First-principles data

ωB97M-V/C-PCM//B3LYP-D4 predicts that the oxidation of the Si-Si linkage in Si(SiH3)F2-SiH3 (a molecular model of silicon) in aqueous media with Br2 as the oxidant (3 further explicit waters, etchant at 1 mol/L, one-step oxidation) (remark: this method missed its lab check; the change with temperature is unreliable) has a common logarithm of the transition-state theory (TST) rate per bond per second in 1 molar etchant at 80 °C of -0.3.

DLPNO-CCSD(T)/CBS//B3LYP-D4 plus ωB97M-V/SMD solvation predicts that Si–N bond cleavage in Si(OH)3-N(SiH3)2 (silicon nitride cluster model) via acid hydrolysis with aqueous H3O⁺ (3 further explicit waters, etchant at 1 mol/L, associative path) (remark: this method missed its lab check; the change with temperature is unreliable; ωB97M-V's Si-N barriers are far below those from measured etch rates) has a common logarithm of the transition-state theory (TST) rate per bond per second in 1 molar etchant at 80 °C of 0.6 and a common logarithm of the transition-state theory (TST) rate per bond per second in 1 molar etchant at 160 °C of 0.9.

r²SCAN-D4/SMD//B3LYP-D4 gives the cleavage of the Si–C bond in Si(CH2SiH3)2F-CH2SiH3 (model cluster for SiC or SiCO) by aqueous F⁻ (3 further explicit waters, etchant at 1 mol/L, associative path) (remark: this method missed its lab check; the change with temperature is unreliable) a common logarithm of the transition-state theory (TST) rate per bond per second in 1 molar etchant at 80 °C of -11.0.

PBE0-D3(BJ)/SMD//B3LYP-D4 gives the aqueous cleavage of the Si-F bond of SiF3-F by HO2⁻ (keeping its O-O bond) (3 further explicit waters, etchant at 1 mol/L, associative path) (remark: this method missed its lab check; the change with temperature is unreliable) a common logarithm of the transition-state theory (TST) rate per bond per second in 1 molar etchant at 80 °C of 2.6.